{"compound": "CaNiTi2O6", "space_group": "R3, rhombohedral", "method": "r2SCAN+U", "E_hull (compound itself excluded from the hull) [meV/atom]": 29}
{"compound": "PbSnMo2S6", "space_group": "P1, triclinic", "method": "r2SCAN+rVV10", "E_hull (compound itself excluded from the hull) [meV/atom]": 28}
{"compound": "NaLaVO4", "space_group": "P4/nmm, tetragonal", "method": "r2SCAN+U", "E_hull (compound itself excluded from the hull) [meV/atom]": 34}
{"compound": "(ClOF3)2(Cl2)", "space_group": "P-1, triclinic", "method": "r2SCAN+rVV10", "E_hull (compound itself excluded from the hull) [meV/atom]": 29}
{"compound": "half-Heusler LiMgSb", "method": "DFT-PBE", "E_hull (compound itself excluded from the hull) [meV/atom]": -76}
{"compound": "Ba2PdTe2", "space_group": "Ibam, orthorhombic", "method": "DFT-PBE", "E_hull (compound itself excluded from the hull) [meV/atom]": 97}
{"compound": "Ni3Zn2Si", "space_group": "P-3m1, trigonal", "method": "DFT-r2SCAN", "E_hull (compound itself excluded from the hull) [meV/atom]": 24}
{"compound": "FeF4", "space_group": "P21212", "method": "r2SCAN+U", "E_hull (compound itself excluded from the hull) [meV/atom]": 37}
{"compound": "wurtzite-derived Mg2SbN3", "method": "r2SCAN+rVV10", "E_hull (compound itself excluded from the hull) [meV/atom]": -32}
{"compound": "Cs2AgF5", "space_group": "C2/m", "method": "DFT-r2SCAN", "E_hull (compound itself excluded from the hull) [meV/atom]": 62}
{"compound": "2H-tungsten telluride", "method": "r2SCAN+rVV10", "E_hull (compound itself excluded from the hull) [meV/atom]": 30}
{"compound": "La2NiCoO6", "space_group": "P21/c, monoclinic", "method": "r2SCAN+U", "E_hull (compound itself excluded from the hull) [meV/atom]": 13, "electronic density of states at the Fermi level N(E_F) [per eV per atom]": 0.10}
{"compound": "rubidium germyl", "space_group": "Pnma, orthorhombic", "method": "r2SCAN+rVV10", "E_hull (compound itself excluded from the hull) [meV/atom]": -47}
{"compound": "BaRh3Pb2", "space_group": "P6/mmm", "method": "DFT-r2SCAN", "E_hull (compound itself excluded from the hull) [meV/atom]": 36}
{"compound": "(As4S4)(NH3)2", "space_group": "C2, monoclinic", "method": "r2SCAN+D4", "E_hull (compound itself excluded from the hull) [meV/atom]": 28}
{"compound": "CsCoS2", "space_group": "Immm, orthorhombic", "method": "DFT-r2SCAN", "E_hull (compound itself excluded from the hull) [meV/atom]": 2}